Simulation summary

Crystal	Symmetry	Case	Theory	Average isomer shift relative to InSb [mm/s]
GeSb4Te4	P-3m1	121Sb Mössbauer spectrum	r2SCAN+rVV10	-4.41
Ba2CuMgSb2F14	P-1	121Sb Mössbauer spectrum	r2SCAN meta-GGA	-8.99
Sr2La4Sb3O2	I4/mmm	121Sb Mössbauer spectrum	r2SCAN+rVV10	1.53
ScRuSb2	P4/nmm	121Sb Mössbauer spectrum	r2SCAN meta-GGA	-0.26
Ca7Sb3N2	I4/mmm	121Sb Mössbauer spectrum	r2SCAN+rVV10	1.45
FrSb	P212121	121Sb Mössbauer spectrum	r2SCAN+rVV10	-0.59
NiPd3Sb12	R-3	121Sb Mössbauer spectrum	r2SCAN+rVV10	-1.60
Mn4BiSb3	Pmm2	121Sb Mössbauer spectrum	r2SCAN meta-GGA	-0.07
Na2AuSb2	C2/m	121Sb Mössbauer spectrum	r2SCAN+rVV10	-0.38
NdCoSb3	Pbcm	121Sb Mössbauer spectrum	r2SCAN meta-GGA	-0.08
Nb2Ru2SbAs	Pm	121Sb Mössbauer spectrum	r2SCAN meta-GGA	2.86
YRuSb2	P4/nmm	121Sb Mössbauer spectrum	r2SCAN meta-GGA	0.14
Sc10C3Sb4	I4/mmm	121Sb Mössbauer spectrum	r2SCAN meta-GGA	2.00
Sb3As	Pmm2	121Sb Mössbauer spectrum	r2SCAN+rVV10	-2.73
Hf5Sb9	P4/n	121Sb Mössbauer spectrum	r2SCAN meta-GGA	0.19
Sr2Pt3CuSb4	P-4m2	121Sb Mössbauer spectrum	r2SCAN meta-GGA	0.48
CdSb2S3Br2	C2/m	121Sb Mössbauer spectrum	r2SCAN+rVV10	-6.13
CeCoSb2	P4/nmm	121Sb Mössbauer spectrum	r2SCAN meta-GGA	0.25
Ba2Au3InSb4	P-4m2	121Sb Mössbauer spectrum	r2SCAN+rVV10	-0.68
Sr2AgAuSb2	P-6m2	121Sb Mössbauer spectrum	r2SCAN+rVV10	1.53
Fe3ZnSb12	R-3	121Sb Mössbauer spectrum	r2SCAN meta-GGA	-1.10
Sr2Rh3IrSb4	P-4m2	121Sb Mössbauer spectrum	r2SCAN meta-GGA	1.60
AuSbSe	Pm	121Sb Mössbauer spectrum	r2SCAN meta-GGA	-3.42
BaCuSb3	Cmcm	121Sb Mössbauer spectrum	r2SCAN+rVV10	-1.65